Cu₃GeBr₂F₆ [C2/m] was studied in r²SCAN+U, where its Vzz at the Ge nucleus equals 1.51 ×10²¹ V/m², its η of the EFG at Ge equals 0.69, its absolute value of the nuclear quadrupole coupling constant of germanium equals 7.15 MHz, its max. NQR freq. (Ge) equals 1.14 MHz, its Vzz at the Br nucleus equals 23.1 ×10²¹ V/m² and its η of the EFG at Br equals 0.15.

CaCrF5 [Immm] was studied in r²SCAN+U shifted to the HSE06 gap, where its long-wavelength limit of the optical refractive index n∞ equals 1.46, its clamped-ion dielectric permittivity ε(∞) equals 2.12, its n at 589 nm equals 1.47, its Δn (long-wavelength limit) equals 0.031, its 589 nm birefringence equals 0.032 and its Abbe number equals 73.

Within r²SCAN shifted to the HSE06 gap, β-MgSO₄ is found to have a direct absorption onset at α = 1 μm⁻¹ of 9.25 eV, a calculated onset energy in excess of the band gap Eg of 1.23 eV, a direct absorption onset at α = 10 μm⁻¹ of 9.98 eV, an optical absorption coefficient for vertical transitions at a wavelength of 589 nm of 0.00 per μm and an ideal solar cell efficiency for a 0.5 μm thick absorber with direct absorption only of 0.0 %.

Within r2SCAN, the Nb-Co-Rh-Pd compound NbCoRhPd [Pmmm] is found to have a Pd 4d orbital occupancy per atom of 9.1 and a palladium 4d band centre (filled states only, Fermi level at zero) of -4.06 eV.

palladium platinum antimonide (Pd₂Pt₃Sb₂) [C2/m] was studied in r2SCAN, where its absolute value of the nuclear quadrupole coupling constant of antimony equals 37.9 MHz and its max. NQR freq. (Sb) equals 10.9 MHz.

NiSO₃·6H₂O [R3] was studied in r²SCAN+U+rVV10 shifted to the HSE06 gap, where its n(E ⊥ c) at 589 nm equals 1.57 and its refractive index along the c axis at 589 nm equals 1.53. Experimentally, NiSO3·6H2O (R3) has a refractive index of 1.552 (hexagonal, single crystal, at 546 nm, in the basal plane, green Hg light) and a refractive index of 1.509 (single crystal, at 589 nm, along c).

the Ti-Ta-Mo compound Ti₂TaMo₃ [Cmmm] was studied in r2SCAN, where its absolute value of the nuclear quadrupole coupling constant of tantalum equals 254 MHz and its max. NQR freq. (Ta) equals 53.7 MHz.

Within r²SCAN+U, lead cadmium neptunium oxide (PbCd₂NpO₆) [R3] is found to have a Pb 6s orbital occupancy per atom of 1.8, a band center ε_6s − E_VBM of occupied Pb states of -5.44 eV, a Pb 6p orbital occupancy per atom of 0.9, a band center ε_6p − E_VBM of occupied Pb states of -3.45 eV, a Cd 4d orbital occupancy per atom of 9.9 and a band center ε_4d − E_VBM of occupied Cd states of -7.09 eV.

AuGe₅Se₄ [I4/mmm] was studied in r2SCAN, where its ε″ (interband, 3 eV) equals 19 and its ε″ (interband, 5 eV) equals 3.6.

Within r²SCAN shifted to the HSE06 gap, PbSO₃ [Pnma] is found to have a direct absorption onset at α = 1 μm⁻¹ of 4.97 eV, a calculated onset energy in excess of the band gap Eg of 0.00 eV, a direct absorption onset at α = 10 μm⁻¹ of 5.12 eV, an optical absorption coefficient for vertical transitions at a wavelength of 589 nm of 0.00 per μm and an ideal solar cell efficiency for a 0.5 μm thick absorber with direct absorption only of 0.0 %.

Within r²SCAN+rVV10, potassium yttrium tin bromide (KYSnBr₆) [P3̄1c] is found to have a calculated energy band gap of 3.85 eV.

Within r2SCAN, yttrium indium arsenide (Y₅In₂As) [I4/mcm] is found to have an ε″ (interband, 0.5 eV) of 38, an ε″ (interband, 0.75 eV) of 24, an ε″ (interband, 1 eV) of 25, an ε″ (interband, 1.25 eV) of 27, an ε″ (interband, 1.5 eV) of 27 and an ε″ (interband, 2 eV) of 15.

thallium bromide (TlBr₃) [R3̄] was studied in r²SCAN+rVV10, where its average Bader charge of Tl equals 1.15 e and its average Bader charge of Br equals -0.38 e.

Within r2SCAN, PdTa3S6 [P63/mcm] is found to have an intraband plasma frequency of 2.18 eV, a r.m.s. Fermi speed of 2.36 ×10⁵ m/s, a ρ0 × λ of 27.5 ×10⁻¹⁶ Ω m², an ωp,min of 2.03 eV, a highest plasma frequency ωp in any direction of 2.26 eV and an electrical resistivity times electron mean free path (ρ·λ) for transport along the best axis of 26.8 ×10⁻¹⁶ Ω m².

Within r²SCAN+rVV10, C₁₄H₈CuN₄S₂ [C2/c] is found to have a Vzz at the Cu nucleus of -10.9 ×10²¹ V/m², a η of the EFG at Cu of 0.04, an absolute value of the nuclear quadrupole coupling constant of copper of 57.9 MHz, a max. NQR freq. (Cu) of 29.0 MHz, a Vzz at the S nucleus of 20.7 ×10²¹ V/m² and a η of the EFG at S of 0.04.

V(C₄O₄)(OH)·3H₂O [P1̄] was studied in r²SCAN+U+rVV10 shifted to the HSE06 gap, where its direct absorption onset at α = 1 μm⁻¹ equals 3.04 eV, its calculated onset energy in excess of the band gap Eg equals 0.00 eV, its direct absorption onset at α = 10 μm⁻¹ equals 3.89 eV, its optical absorption coefficient for vertical transitions at a wavelength of 589 nm equals 0.00 per μm and its ideal solar cell efficiency for a 0.5 μm thick absorber with direct absorption only equals 3.0 %.

Within r²SCAN+rVV10, rubidium promethium uranium telluride (Rb₂PmUTe₄) [P2/m] is found to have an average volume per atom of 38.7 Å^3/atom.

barium zinc fluoride (BaZnF₄) [I4/mcm] was studied in r2SCAN, where its absolute value of the nuclear quadrupole coupling constant of zinc equals 49.8 MHz, its max. NQR freq. (Zn) equals 14.9 MHz, its Vzz at the F nucleus equals 6.61 ×10²¹ V/m² and its η of the EFG at F equals 0.27.

the Cu-Al compound Cu₃Al₂ [R3̄m] was studied in r2SCAN, where its CIE 1976 lightness equals 83, its CIE 1976 a* coordinate equals 0.00, its CIELAB b* equals -1 and its chroma C* equals 1.

Within r2SCAN, the Y-Cu-Al compound YCu₃Al₂ [P6/mmm] is found to have a nearest-neighbour bond length d(Cu–Al) of 2.48 Å and a nearest-neighbour bond length d(Y–Al) of 3.04 Å.

VTe3 [P21/m] was studied in r²SCAN+rVV10 (remark: metallic, and in good metals electrons carry most of the heat), where its K/G equals 1.73, its longitudinal wave velocity equals 2.42 km/s, its transverse speed of sound equals 1.38 km/s, its average sound velocity equals 1.54 km/s, its characteristic Debye temperature Θ equals 151 K and its minimum lattice thermal conductivity equals 0.31 W/(m K).

Cr3V(PO4)6 [P1] was studied in r²SCAN+U, where its elastic tensor component C45 equals -2.2 GPa, its elastic tensor component C46 equals -2.5 GPa and its elastic tensor component C56 equals 6.1 GPa.

scandium cobalt germanide (Sc₂Co₂Ge) [Immm] was studied in HSE06, where its calculated energy band gap equals 0.00 eV.

Within r2SCAN, TlGaP₄O₁₂ [C2/m] is found to have an average Bader charge of Tl of 0.89 e, an average Bader charge of Ga of 2.15 e, an average Bader charge of P of 3.88 e and an average Bader charge of O of -1.55 e.